Calculated properties

Formula; Case; Method; Remark; on-site magnetic moment of Fe in the +1 charge state, integrated over the PAW sphere [Bohr magnetons]; on-site magnetic moment of Fe in the 0 charge state, integrated over the PAW sphere [Bohr magnetons]; on-site magnetic moment of Fe in the -1 charge state, integrated over the PAW sphere [Bohr magnetons]; on-site magnetic moment of Fe in the -2 charge state, integrated over the PAW sphere [Bohr magnetons]; on-site magnetic moment of Fe in the -3 charge state, integrated over the PAW sphere [Bohr magnetons]
monoclinic HfO2; Fe at the Hf position; r2SCAN; this charge state isn't settled; 2.66; 3.45; 4.11; 3.65; 3.20